monoclinic HfO₂ in P2₁/c, monoclinic, point defect W_{Hf}, charge -2, spin 1, about C1 symmetry, nucleus: Hf with 7 O at 2.04 to 2.32 Å, 2.87 Å from the atom with the most spin | r²SCAN on HSE06 geometries (remark: hardly checked against measurements for such a metal; this charge is never the stable one; the isotropic part lacks core polarization) | ¹⁷⁷Hf isotropic hyperfine parameter a_iso: -17.6 MHz | ¹⁷⁷Hf anisotropic hyperfine parameter b (A∥ = a + 2b): -0.78 MHz